The recoil ejection of H from the surface of H-terminated Si(111) (one H per surface Si) after addition of 5.2 HCl per nm² (H coordinated to 1 Si of the surface and sitting 2.27 Å below the top atom, one run after a 4.203 eV kick straight out along the normal, lateral cell area 1.15 nm², 0 K) was studied in r2SCAN molecular dynamics, where its perpendicular kinetic energy E⊥ of H at 39.58 fs equals 0.15 eV and its perpendicular kinetic energy E⊥ of H at 48.86 fs equals 0.17 eV.